ordered InAs0.25Sb0.75 (space group C2/m, no. 12), (010) slab, 4.2 Å film; r2SCAN+D3(BJ)-ATM (remark: doubtful); electronic density of states near the Fermi level (within about 0.2 eV) 0.308 states/eV per atom
CoCsF3 (space group P6_3/mmc, no. 194); LDA; electronic density of states near the Fermi level (within about 0.2 eV) 0.968 states/eV per atom; spin polarization near the Fermi level -100 %; max. atomic spin moment m_s 2.684 μ_B
ScB4 (space group P4/mbm, no. 127), (100) slab, 3.5 Å film; GGA-PBEsol; electronic density of states near the Fermi level (within about 0.2 eV) 0.388 states/eV per atom
Sn2Al3PtCa3, (10-10)-oriented film, about 12 Å thick (on the ordered crystal's own axes); LDA; electronic density of states near the Fermi level (within about 0.2 eV) 0.498 states/eV per atom
Au5Pd4, (100)-oriented film, about 8 Å thick ({110} on the underlying cubic axes), with Zn for the outermost Au; HSE; electronic density of states near the Fermi level (within about 0.2 eV) 0.308 states/eV per atom
BiAuSr (space group F-43m, no. 216); LDA; electronic density of states near the Fermi level (within about 0.2 eV) 0.103 states/eV per atom
SrMnSb2 (space group P4/nmm), (101) surface, 12.2 Å film; LDA (remark: not the ground state); electronic density of states near the Fermi level (within about 0.2 eV) 0.624 states/eV per atom; spin polarization near the Fermi level -7.03 %; max. atomic spin moment m_s 2.776 μ_B
ordered Hf0.6Ti0.4N (space group I4/mmm, no. 139), (001) slab, 11.0 Å film; HISS; electronic density of states near the Fermi level (within about 0.2 eV) 0.328 states/eV per atom
W3Ti (space group R-3m, no. 166), (0001) slab, 5.5 Å film; GGA-PBEsol; electronic density of states near the Fermi level (within about 0.2 eV) 1.155 states/eV per atom
Ti3Ni2Si4 (space group C2/m), (001) surface, 6.8 Å film; r²SCAN; electronic density of states near the Fermi level (within about 0.2 eV) 0.675 states/eV per atom
Ni5Cr (space group P-62m, no. 189), (10-10) slab, 3.7 Å film; GGA-PBEsol; electronic density of states near the Fermi level (within about 0.2 eV) 1.503 states/eV per atom; spin polarization near the Fermi level -14.23 %; max. atomic spin moment m_s 1.625 μ_B
L12 TaRh3 (space group Pm-3m), (111) surface, 4.4 Å film; HSE; electronic density of states near the Fermi level (within about 0.2 eV) 0.683 states/eV per atom
GaCoZr4 (space group P4/mcc, no. 124), (101) slab, 6.2 Å film; r2SCAN+SOC; electronic density of states near the Fermi level (within about 0.2 eV) 1.098 states/eV per atom
MgTiAu4 (space group Cmmm), (010) surface, 8.6 Å film; r²SCAN; electronic density of states near the Fermi level (within about 0.2 eV) 0.801 states/eV per atom
CuTaTi (space group P4/nmm, no. 129), (100) slab, 4.8 Å film; optB88-vdW; electronic density of states near the Fermi level (within about 0.2 eV) 0.958 states/eV per atom
Y2Ni3Cu (space group P63/mmc), (10-10) surface, 13.2 Å film; r2SCAN+rVV10; electronic density of states near the Fermi level (within about 0.2 eV) 0.655 states/eV per atom
hexagonal close-packed tin, (11-20) slab, 11.8 Å film; HSE (remark: doubtful); electronic density of states near the Fermi level (within about 0.2 eV) 0.501 states/eV per atom
GaMnGe (space group I4/mmm, no. 139), (001) slab, 11.5 Å film; GGA-PBEsol; electronic density of states near the Fermi level (within about 0.2 eV) 0.721 states/eV per atom; max. atomic spin moment m_s 2.030 μ_B
PtCo2Fe (space group I-4m2, no. 119), (100) slab, 3.6 Å film; r²SCAN; electronic density of states near the Fermi level (within about 0.2 eV) 0.749 states/eV per atom; spin polarization near the Fermi level -63.18 %; max. atomic spin moment m_s 3.324 μ_B
PdSrP (space group P6_3/mmc, no. 194), (11-20) slab, 10.2 Å film; r2SCAN+SOC; electronic density of states near the Fermi level (within about 0.2 eV) 0.690 states/eV per atom
RuGeSi (space group P4/nmm, no. 129), (001) slab, 21.5 Å film; mBEEF; electronic density of states near the Fermi level (within about 0.2 eV) 0.327 states/eV per atom
Sn6Rh4La (space group I-42m, no. 121), (001) slab, 14.4 Å film; mBEEF; electronic density of states near the Fermi level (within about 0.2 eV) 0.511 states/eV per atom
Co2RhSc3Ge3 (space group Amm2, no. 38), (010) slab, 11.0 Å film; HSE; electronic density of states near the Fermi level (within about 0.2 eV) 0.413 states/eV per atom
Zn6Pt3Sr2 (space group P-62m, no. 189), (10-10) slab, 13.3 Å film; HSE; electronic density of states near the Fermi level (within about 0.2 eV) 0.359 states/eV per atom